Computed values

When a Lu_La center in FeLaNaO6W in P2_1 (1 in 4) is calculated with r2SCAN, the lattice constant a is 5.488 Å, the lattice constant b is 5.539 Å, the lattice constant c is 7.843 Å, the mean distance from the doped site to its 8 nearest neighbours is 2.401 Å and the change in volume per atom is -1.355 %. We ran r2SCAN on Bi2Rh2Y in Pmmn and found that its lattice constant a is 4.621 Å, its lattice constant b is 4.806 Å and its lattice constant c is 10.11 Å. When a Hg_Al center (site 4 of 6) in Al6As2P3Sb in Cm (1 in 36) is calculated with r2SCAN, the lattice constant a is 13.33 Å, the lattice constant b is 3.974 Å, the lattice constant c is 11.40 Å, the mean distance from the doped site to its 4 nearest neighbours is 2.578 Å and the change in volume per atom is 0.408 %. When a N_C center in C6Mn23 in Fm-3m (1 in 6) is calculated with PBEsol (remark: doubtful), the lattice constant a is 10.24 Å, the mean distance from the doped site to its 8 nearest neighbours is 2.026 Å and the change in volume per atom is -0.029 %. When CO4Ti8 in P-4m2 is calculated with r2SCAN, the lattice constant a is 4.228 Å and the lattice constant c is 8.377 Å. We ran r2SCAN on Co3Rh3W2 in P-6m2 and found that its lattice constant a is 5.315 Å and its lattice constant c is 4.250 Å. We ran PBEsol on a film with its surfaces parallel to the (100) planes of InNi2Sn2 (about 9 Å thick ({100} on the underlying tetragonal axes)) and found that its lattice constant a is 4.436 Å, its lattice constant b is 9.156 Å, its mean distance to the nearest neighbour is 2.590 Å and its height between the outermost atoms is 6.967 Å. We ran r2SCAN on AuCu2Rh in P4/mmm and found that its lattice constant a is 2.783 Å and its lattice constant c is 7.061 Å. We ran r2SCAN on ordered Sr0.5Ca1.5Zn in P4mm and found that its lattice constant a is 3.748 Å and its lattice constant c is 13.59 Å. When AlBa2LiS4 in P2_1/m is calculated with HSE06, the lattice constant a is 7.220 Å, the lattice constant b is 6.982 Å, the lattice constant c is 8.231 Å, the density is 3.647 g/cm³, the mean distance to the nearest neighbour is 2.494 Å and the β of the conventional cell is 106.5 °. We ran r2SCAN on Sn substituting for Zr (next to 2 C and 4 N) in Hf3Zr3CN3 in P1 (1 in 9) and found that its lattice constant a is 3.275 Å, its lattice constant b is 5.730 Å, its mean distance from the doped site to its 6 nearest neighbours is 2.548 Å and its change in volume per atom is 2.002 %. When a two-dimensional crystal of Pt3S2Se3Te is calculated with r2SCAN, the lattice constant a is 3.691 Å, the lattice constant b is 19.18 Å and the height between the outermost atoms is 2.860 Å. We ran r2SCAN on Rh2SrZn2 in I4/mmm and found that its lattice constant a is 4.290 Å, its lattice constant c is 10.28 Å, its density is 7.449 g/cm³, its mean distance to the nearest neighbour is 2.659 Å and its shortest distance between two atoms is 2.487 Å. When CGe10Si5 in P1 is calculated with r2SCAN, the lattice constant a is 3.866 Å, the lattice constant b is 6.705 Å and the lattice constant c is 12.80 Å. We ran r2SCAN on a F_O center (3-fold site) in MnNa2O6Te in R3 (1 in 24) and found that its lattice constant a is 5.155 Å, its lattice constant c is 15.80 Å and its change in volume per atom is 1.330 %. We ran r2SCAN on HfNiSi3 in Cmmm and found that its lattice constant a is 3.881 Å, its lattice constant b is 20.12 Å, its lattice constant c is 3.763 Å, its density is 7.266 g/cm³, its mean distance to the nearest neighbour is 2.314 Å and its shortest distance between two atoms is 2.147 Å. We ran PBEsol on a film with its surfaces parallel to the (010) planes of BeS2Zn (about 7 Å thick ({110} on the underlying cubic axes)) and found that its lattice constant a is 6.274 Å, its lattice constant b is 11.91 Å, its mean distance to the nearest neighbour is 2.106 Å and its height between the outermost atoms is 5.845 Å. When a Ni_Pt center (next to 10 Pt and 2 Sc) in Pt7Sc in Fm-3m (1 in 28) is calculated with r2SCAN, the lattice constant a is 7.901 Å, the mean distance from the doped site to its 12 nearest neighbours is 2.754 Å and the change in volume per atom is -0.834 %. We ran r2SCAN on La3MnRu5Sb6 in Cmm2 (close pair) and found that its lattice constant a is 6.480 Å, its lattice constant b is 19.52 Å, its lattice constant c is 10.43 Å and its shortest distance between the two Mn atoms is 4.107 Å. We ran r2SCAN on a Mg_Ti center in Al2C4Ta5Ti in P3m1 (1 in 4) and found that its lattice constant a is 3.101 Å, its lattice constant c is 19.07 Å, its mean distance from the doped site to its 3 nearest neighbours is 2.229 Å and its change in volume per atom is 0.631 %. We ran HSE06 on Cl substituting for Br in RbMgSbBr6 in P312 (2.78% Cl) and found that its lattice constant a is 7.128 Å, its lattice constant c is 7.711 Å, its mean distance from the doped site to its 2 nearest neighbours is 2.602 Å and its change in volume per atom is -0.400 %. We ran PBEsol on a film with its surfaces parallel to the (0001) planes of Co3Nb (about 14 Å thick) and found that its lattice constant a is 5.092 Å, its mean distance to the nearest neighbour is 2.461 Å and its height between the outermost atoms is 12.28 Å. We ran PBEsol on Co2NiB in C2 and found that its lattice constant a is 11.82 Å, its lattice constant b is 4.101 Å and its lattice constant c is 8.355 Å. When Pt2SrZr2 in I4/mmm is calculated with r2SCAN, the lattice constant a is 4.689 Å and the lattice constant c is 10.83 Å. We ran PBEsol on a Co_Mn center in CGaMnV in P-3m1 (1 in 8) and found that its lattice constant a is 2.880 Å, its lattice constant c is 12.45 Å, its mean distance from the doped site to its 3 nearest neighbours is 1.957 Å and its change in volume per atom is -0.545 %. We ran r2SCAN on a Rh_Cu center in 2H delafossite copper aluminum oxide (12.5% Rh) and found that its lattice constant a is 2.835 Å, its lattice constant c is 11.40 Å, its mean distance from the doped site to its 2 nearest neighbours is 2.003 Å and its change in volume per atom is 0.255 %. When a two-dimensional crystal of ordered MoSe0.5S1.5 is calculated with HSE06, the lattice constant a is 3.181 Å, the lattice constant b is 5.505 Å, the mean distance to the nearest neighbour is 2.405 Å, the height between the outermost atoms is 3.245 Å and the mean distance from S to its 3 nearest neighbours is 2.388 Å. When a Fe_Ni center in AgAl6Cu2Ni in P3m1 (1 in 4) is calculated with r2SCAN, the lattice constant a is 4.152 Å, the lattice constant c is 10.02 Å, the mean distance from the doped site to its 11 nearest neighbours is 2.578 Å and the change in volume per atom is -0.057 %. When an Al_Pt center in PdPt2Y in P4/mmm (1 in 16) is calculated with r2SCAN, the lattice constant a is 4.061 Å, the lattice constant c is 4.176 Å, the mean distance from the doped site to its 12 nearest neighbours is 2.883 Å and the change in volume per atom is 0.185 %. When a (10-10) film of Y3NiIn5 (about 13 Å thick (on the ordered crystal's own axes)) is calculated with PBEsol, the lattice constant a is 4.352 Å, the lattice constant b is 7.367 Å, the mean distance to the nearest neighbour is 2.826 Å and the height between the outermost atoms is 11.20 Å. We ran r2SCAN on a Zn_Sn center in Cu4MgSn in F-43m (1 in 4) and found that its lattice constant a is 6.957 Å, its mean distance from the doped site to its 16 nearest neighbours is 2.874 Å and its change in volume per atom is -1.408 %. When a N_C center in C2TiV2 in Immm (7.14% N) is calculated with r2SCAN, the lattice constant a is 2.992 Å, the lattice constant b is 4.001 Å, the lattice constant c is 9.201 Å, the mean distance from the doped site to its 6 nearest neighbours is 2.039 Å and the change in volume per atom is -0.349 %.